DFT results

MnFeNi6 in P4/mmm
functional: DFT-PBEsol
volume: 10.7 Å3/atom